{"formula": "RbHgUCl6", "sg": "P-31c, trigonal", "xc": "r²SCAN+rVV10", "magnetization M [Bohr magnetons per atom]": 0.00}
{"formula": "Cs3NaIrO4", "sg": "C2/c, monoclinic", "xc": "DFT-r2SCAN", "magnetization M [Bohr magnetons per atom]": 0.00}
{"formula": "Na2CaRuCl8", "sg": "P2/m, monoclinic", "xc": "r²SCAN+rVV10", "magnetization M [Bohr magnetons per atom]": 0.00}
{"formula": "Sr3AgPtO6", "sg": "R-3c, rhombohedral", "xc": "DFT-r2SCAN", "magnetization M [Bohr magnetons per atom]": 0.00}